Computed values

With DFT-PBEsol, we obtain for adsorbed H* on the (111) facet of Rh (elemental rhodium) in Fm3̄m, No. 225 (unreconstructed, with the B step (close-packed, with a triangular microfacet), on the vicinal (332) surface with terraces 12.3 Å wide, one H per 8.0 Å of step, with H at the step, in an fcc hollow, bonded to 2 Rh of the step's edge and 1 Rh of the terrace) a vertical distance above the unrelaxed step edge of 0.92 Å, a lateral offset from the unrelaxed step edge toward the lower terrace of -0.76 Å and a closest H-Rh contact of 1.84 Å. With DFT-PBEsol, we obtain for adsorbed C* on the (111) facet of Ir (iridium) in Fm3̄m, No. 225 (unreconstructed, with the B step (close-packed, with a triangular microfacet), on the vicinal (332) surface with terraces 12.5 Å wide, one C per 8.1 Å of step, with C at the step, in an hcp hollow, bonded to 1 Ir of the step's edge and 2 Ir of the terrace) a vertical distance above the unrelaxed step edge of 0.96 Å, a lateral offset from the unrelaxed step edge toward the lower terrace of -1.58 Å and a closest C-Ir contact of 1.90 Å. Calculations on adsorbed H* on the (110) facet of W (wolfram) in Im3̄m, No. 229 (unreconstructed, with the step along [1-11], on the vicinal (5 4 -1) surface with terraces 11.6 Å wide, one H per 8.2 Å of step, with H at the step, bonded to 2 W of the terrace and 1 W of the step's edge) with DFT-PBEsol yield a vertical distance above the unrelaxed step edge of 1.06 Å, a lateral offset from the unrelaxed step edge toward the lower terrace of -1.80 Å and a closest H-W contact of 1.91 Å. With DFT-PBEsol, we obtain for adsorbed Si* on the (111) facet of Cu (copper) in Fm3̄m, No. 225 (unreconstructed, with the B step (close-packed, with a triangular microfacet), on the vicinal (332) surface with terraces 11.7 Å wide, one Si per 7.6 Å of step, with Si at the step, in an fcc hollow, bonded to 1 Cu of the terrace and 2 Cu of the step's edge) a vertical distance above the unrelaxed step edge of 1.55 Å, a lateral offset from the unrelaxed step edge toward the lower terrace of -0.84 Å and a closest Si-Cu contact of 2.22 Å.